PBEsol (partly with r2SCAN force constants) + T-matrix and Boltzmann transport run on zincblende GaP, Cu_Ga, charge -2, no free-carrier scattering, 1e20 defects/cm³ (remark: the same calculation in r2SCAN missed its lab check on dopants that give free carriers; the change in the bonds probably reaches beyond the atoms calculated) finished: avg. phonon-defect scattering rate (ΔM only, f = 0.5 THz) = 8.7e-05 ns⁻¹, avg. phonon-defect scattering rate (ΔM only, f = 1 THz) = 0.0016 ns⁻¹, avg. phonon-defect scattering rate (ΔM only, f = 1.5 THz) = 0.011 ns⁻¹, avg. phonon-defect scattering rate (ΔM only, f = 2 THz) = 0.058 ns⁻¹, avg. phonon-defect scattering rate (ΔM only, f = 3 THz) = 0.93 ns⁻¹
LAK on r2SCAN geometries run on amorphous In-Ga-Zn-O (In:Ga:Zn = 1:1:4), O atom (bonded to 2 In and 2 Zn; 3.58 Å from the defect) at interstitial H (charge -1; as a hydroxyl; nearest metals Ga at 2.4 Å, Zn at 2.5 Å, Zn at 2.6 Å, Ga at 2.8 Å and Ga at 3.0 Å) (remark: such values missed their lab check; a learned potential made the glass; it may ionize in a larger cell; metals trap two of the electrons, and in HSE06 such forms are almost never as stable as charge +1) finished: ¹⁷O C_Q = -2.59 MHz
rev-vdW-DF2 run on Si(CH3)(OH)* dissociation into SiCH3* and OH* on Ru(0001) finished: r(Si···O) of the scissile bond in the transition structure = 2.38 Å, magnitude of the imaginary vibrational wavenumber at the saddle point, slab kept rigid = 87 cm^-1, net Bader charge on the adsorbate in the activated complex = 0.15 e, zero-point energy contribution to the forward activation barrier = -0.04 eV
RPBE//rev-vdW-DF2 run on SiClCH2CHCH2 on the mixed nickel/silicon-terminated NiSi (111) surface (remark: the same calculation in rev-vdW-DF2 missed its lab check; the surface itself rearranges) finished: formation energy relative to CH4(g), SiH4(g), HCl(g) and H2(g) = 1.56 eV
ωB97X-D3(BJ) run on the reactant complex of the gas-phase ligand exchange Rh(acac)(cod) + Zn(C2H5)2 → Rh(C2H5)(cod) + Zn(C2H5)(acac), singlet; acac: acetylacetonate, cod: 1,5-cyclooctadiene finished: length of the Rh–O bond that is cleaved in the reaction = 2.04 Å, Mayer bond order (MBO) of the Rh–O bond cleaved during the reaction = 0.78, length of the Zn–C bond that is cleaved in the reaction = 1.97 Å, Mayer bond order (MBO) of the Zn–C bond cleaved during the reaction = 0.98, d(Rh–C) for the bond formed by the reaction = 3.82 Å, Mayer bond order of the new Rh–C bond made by the reaction = 0.00
DD-PBE0 on HSE06 geometries run on alpha-quartz O2Si (space group P3221), N_O-C_O, charge 0, spin 1/2, about C1 symmetry, nucleus: Si with 4 O at 1.61 Å, 4.4 Å from the atom with the most spin finished: net spin within the atom's Voronoi cell = 0.002 electrons
r2SCAN + Landauer transport run on Σ49 (853)[-111] symmetric tilt grain boundary in bcc W (remark: this method missed its lab check; may not be converged) finished: RA = 1.25 fΩ m², average probability of electron reflection = 51.0 %, ballistic Landauer conductance per unit area = 0.4079 ×10¹⁵ S/m²
transition-state theory with Eckart tunneling on ωB97M-V//ωB97X-D3(BJ) run on gas-phase reaction RuCp2 + Si(CH3)(OSiH3)3 → Ru(CH3)Cp + Si(OSiH3)3(cyclo[CHCHCHCHCH]), second reactant: a molecular model of a methyl; surface modeled: a low-k organosilicate (remark: not checked against measurements; another of the model's groups binds in the highest saddle, which may lie too low; part of the path wasn't followed, so the barrier may be higher) finished: decadic logarithm of the reaction rate constant in cm³ per molecule per second at 100 °C in the high-pressure limit = -62.9, decadic logarithm of the reaction rate constant in cm³ per molecule per second at 200 °C in the high-pressure limit = -53.0, decadic logarithm of the reaction rate constant in cm³ per molecule per second at 300 °C in the high-pressure limit = -46.5, decadic logarithm of the reaction rate constant in cm³ per molecule per second at 400 °C in the high-pressure limit = -41.9
rev-vdW-DF2 run on CuAl (space group C2/m), (310) surface, outer planes as cut: Cu/Cu/Al/Cu at depths of 0.0/0.3/0.5/0.8 Å, axes: 12.1 × 4.1 × 6.9 Å (remark: not checked against measurements) finished: E_vac − EF = 4.67 eV
ωB97M-V/SMD//B3LYP-D4 run on aqueous cleavage of the Si-N bond of SiCl(OH)2-NHSiH3 (a cluster model of nitride with leftover Cl) by OH⁻, 3 further explicit waters, etchant at 1 mol/L, associative path (remark: this method missed its lab check; a lower path may exist; ωB97M-V's Si-N barriers are far below those from measured etch rates) finished: ΔG‡ component at 25 °C from the electronic energy in vacuum = 33.9 kJ mol⁻¹, ΔΔG‡_solv (continuum model, 25 °C) = 44.1 kJ mol⁻¹, zero-point energy contribution to the Gibbs free energy of activation at 25 °C = -6.8 kJ mol⁻¹, thermal enthalpy term ΔH‡_therm of the Gibbs energy of activation at 25 °C = -5.8 kJ mol⁻¹, −TΔS contribution to ΔG‡ at 25 °C = 11.0 kJ mol⁻¹
scalar-relativistic CCSD(T) run on free pair of neutral arsenic and thallium atoms, lowest electronic state found, relative to the separate atoms (remark: not checked against measurements; lacks spin-orbit coupling, which matters here) finished: energy relative to the separated atoms at R = 1.8 Å = 5.134 eV, energy relative to the separated atoms at R = 2 Å = 1.326 eV, energy relative to the separated atoms at R = 2.2 Å = -0.335 eV, energy relative to the separated atoms at R = 2.4 Å = -1.081 eV
r2SCAN meta-GGA run on amorphous In-Ga-Zn-O (In:Ga:Zn = 2:1:1), In atom (bonded to 5 O; 3.66 Å from the defect) at an O vacancy holding one H (charge -1; as H on metal; the missing O was bonded to 1 In and 2 Ga; nearest metals Ga at 1.8 Å, In at 2.1 Å, Ga at 2.7 Å, In at 3.2 Å and Zn at 3.3 Å) (remark: such values missed their lab check, which had only other elements; a learned potential made the glass; it may ionize in a larger cell; metals trap two of the electrons, and in HSE06 such forms are almost never as stable as charge +1; includes a lasting rearrangement of the glass) finished: C_Q(¹¹⁵In) = 279 MHz, EFG asymmetry parameter η = 0.80
rev-vdW-DF2 run on the reaction Al(C2H5)Cl* → AlCl* + C2H5* on Al-terminated Al3Ta(110) (remark: this method puts whole depositions too far uphill) finished: reaction energy for separately adsorbed reactants and products = 0.65 eV
r2SCAN+rVV10//rev-vdW-DF2 run on CH3C(CH3)OH* → CH3C(CH2)OH* + H* on Co(0001) (remark: not checked against measurements) finished: reaction energy for separately adsorbed reactants and products = -0.70 eV
r2SCAN+rVV10 run on FE Hf0.5Zr0.5O2 (orthorhombic, Pca21, (001) orientation) contacted on both sides by TaN(001) electrodes shorted together, 8 cation planes thick, ordered alloy, rock-salt TaN strained to fit the film, abrupt single-domain model, polarization counted from cubic fluorite (remark: this method missed its lab check; the electrode is strained by up to 6.9%; includes any change in the interface's bonding) finished: ΔφBn on switching P from pointing toward the electrode to pointing away from it = 0.36 eV, electron barrier for polarization away from the electrode minus that for polarization toward it, with the difference scaled to a thick film = 0.39 eV, screening length λ_eff = 0.032 Å
CCSD(T)//PBE0-D3(BJ) run on gas-phase reaction MoF2(OH)3 → MoF(OH)3 + F finished: reaction enthalpy for bond cleavage at 298 K = 432.6 kJ mol⁻¹